Calculations on the point defect S_C in Sc3CP [Cmcm, No. 63] (sublattice concentration 1/6) with hybrid DFT (HSE06) (remark: doubtful: the average over energy may be far from the value at the Fermi level itself, and can even change the other way) yield a D(E) averaged from about 0.4 eV below to about 0.4 eV above EF of 0.493 states/eV per atom.

Calculations on Sr substituting for Ba in Ba2CdWO6 [I4/m] (1 in 6) with hybrid DFT (HSE06) yield an a-axis length of 5.865 Å, a c lattice constant of 8.419 Å, a mean distance between the dopant and its 12 nearest neighbours of 2.937 Å and an atomic volume change ΔΩ/Ω0 of -0.975 %.